DFT results

We ran HSEsol on the (100) surface of Sr2IrO3 (space group Immm) (3.6 Å film) and found that its calculated bandgap energy is 0.00 eV. We ran PET-MAD-S 1.6 (machine-learned potential) on orthorhombic Hf4SiC2 (space group #63) and found that its volume is 15.2 A^3/atom. We ran TPSS on a hydrogen-for-oxygen substitution (H(O)) (site 3 of 4) in monoclinic Al2CaO4 (space group #11) (6.25% H doping) and found that its total spin magnetic moment of the cell is 1 μB and its max. atomic spin moment m_s is 0.093 μB. We ran DFT (PBEsol) on a (010) slab of orthorhombic SnPb2S3 (space group #59) (12.4 Å thick) and found that its ionization potential is 4.15 eV. When a (110) slab of tetragonal CuAg9 (space group #83) (9.0 Å thick) is calculated with r2SCAN meta-GGA, the surface formation energy is 1.14 J m⁻². We ran r2SCAN meta-GGA on neutral nickel on the zinc site (Ni(Zn)) in tetragonal ZnNiFe2N (space group #123) (30-atom supercell) and found that its average outward movement of the atoms coordinating the defect site is -0.028 angstrom and its largest displacement magnitude among host-lattice atoms is 0.072 angstrom. When a tin-for-gallium substitution (Sn(Ga)) in CsCl-type GaCo (1 out of 16) is calculated with r2SCAN meta-GGA (remark: doubtful: it includes the strain energy of another functional's geometry), the energy of substitution is 0.91 eV. We ran PET-OMAD-S+D3(BJ) (machine-learned potential) on a phosphorus-for-tellurium substitution (P(Te)) in hexagonal WSTe (space group #187) (1 out of 8) and found that its energy of substitution is -0.36 eV. We ran r2SCAN meta-GGA on an aluminum-for-silicon substitution (Al(Si)) in tetragonal Mo2LaSi2C (space group #123) (1 out of 8) and found that its density of states N(E) averaged over approximately E_F ± 0.4 eV is 0.471 states/eV per atom. When orthorhombic Cd2Sc2AlMg3 (space group #71) is calculated with r2SCAN-L, the formation energy from the elements is -0.20 eV per atom. We ran HSE06 hybrid DFT on the (100) surface of BaMgAuGa2 (space group Imm2) (6.7 Å film) and found that its calculated bandgap energy is 0.00 eV. When a selenium-for-tellurium substitution (Se(Te)) (site 5 of 5) in monoclinic La2Te5 (space group #11) (1 out of 20) is calculated with HSE06+D3(BJ), the density of states N(E) averaged over approximately E_F ± 0.4 eV is 0.189 states/eV per atom. We ran r2SCAN meta-GGA on a (110) slab of monoclinic Bi2Ge2O7 (space group #12) (17.0 Å thick) and found that its conduction band minimum below the vacuum level is 3.72 eV. We ran DFT (PBEsol) on the (110) surface of Mg2Sc3Cu (space group P4/mmm) (4.6 Å film) and found that its E_vac − E_F is 3.37 eV. When a (100) slab of tetragonal GaCd2AgS4 (space group #121) (5.7 Å thick) is calculated with r2SCAN meta-GGA, the surface formation energy is 0.69 J m⁻². We ran MACE-MPA-0 (machine-learned potential) on Si substituting for In in Sr3InO (space group Pm-3m) (1 in 7) and found that its energy of substitution is 0.13 eV. We ran PET-OMat-S+D3(BJ) (machine-learned potential) on a (11-20) slab of trigonal LuLaO3 (space group #156) (3.7 Å thick) and found that its surface formation energy is 1.17 J m⁻². When a germanium-for-gallium substitution (Ge(Ga)) (site 3 of 3) in monoclinic Ga3Sr2 (space group #15) (1 out of 18) is calculated with DFT (PBEsol), the density of states N(E) averaged over approximately E_F ± 0.4 eV is 0.571 states/eV per atom. We ran HSE06 hybrid DFT on monoclinic RuAsS (space group #4) and found that its As–neighbour distance averaged over the 4 closest atoms is 2.408 angstrom. We ran EV93 on a (110) slab of cubic GaRhSb (space group #216) (4.3 Å thick) and found that its E_vac − E_F is 3.87 eV. We ran r2SCAN meta-GGA on neutral carbon on the silicon site (C(Si)) (site 1 of 3) in trigonal WHf2Si3C6 (space group #156) (36-atom simulation cell, with respect to the elemental phases) and found that its E_f is 5.02 eV. When monoclinic Bi5As3Se12 (space group #6) is calculated with HSE06 hybrid DFT (remark: doubtful: the cell and its end members may not have kept one structure), the mixing energy relative to Bi2Se3 and As2Se3 in the Pnma structure is 26.41 meV per atom. We ran HSE06 hybrid DFT on a (101) slab of tetragonal Al3CoRh2 (space group #123) (11.1 Å thick) and found that its density of states N(E) averaged over approximately E_F ± 0.2 eV is 0.253 states/eV per atom, its spin polarization near the Fermi level is 5.92 % and its max. atomic spin moment m_s is 1.374 μB. We ran TM on monoclinic Ga2Zn3Ag2 (space group #12) (remark: doubtful: it includes the strain energy of another functional's geometry) and found that its formation energy from the elements is 0.01 eV per atom. When tetragonal Ir5NbTa4 (space group #123) is calculated with r2SCAN meta-GGA, the formation energy from the elements is -0.63 eV per atom. When a titanium-for-yttrium substitution (Ti(Y)) in rhombohedral Y2C3N6 (space group #167) (1 out of 8) is calculated with PET-OMat-S (machine-learned potential), the energy of substitution is 2.40 eV. When a (010) slab of orthorhombic WZrMn2O8 (space group #65) (7.0 Å thick) is calculated with r2SCAN meta-GGA (remark: not the ground state), the surface formation energy is 0.30 J m⁻². When a (101) slab of tetragonal Al4CuTi5 (space group #123) (11.1 Å thick) is calculated with PET-OMat-S (machine-learned potential), the surface formation energy is 1.91 J m⁻². We ran r2SCAN meta-GGA on Cl substituting for Te in Zr2N2Te (space group P63/mmc) (1 in 6) and found that its cell parameter a is 3.702 angstrom, its c-axis length is 13.99 angstrom, its mean dopant–neighbour distance over the 18 closest atoms is 3.381 angstrom and its atomic volume change ΔΩ/Ω_0 is -0.812 %. When a zinc-for-magnesium substitution (Zn(Mg)) (14-fold site) in tetragonal YMg3Ca2 (space group #123) (1 out of 12) is calculated with r2SCAN+SOC, the density of states N(E) averaged over approximately E_F ± 0.4 eV is 0.830 states/eV per atom. When a zinc-for-cadmium substitution (Zn(Cd)) in rhombohedral CdMgSeTe (space group #160) (12.5% Zn doping) is calculated with HSE06 hybrid DFT, the cell parameter a is 4.418 angstrom, the c-axis length is 21.64 angstrom, the mean dopant–neighbour distance over the 4 closest atoms is 2.612 angstrom and the atomic volume change ΔΩ/Ω_0 is -1.268 %. When orthorhombic Zn2HgO3 (space group #43) is calculated with HSE06 hybrid DFT, the calculated energy gap between occupied and unoccupied states is 0.927 eV.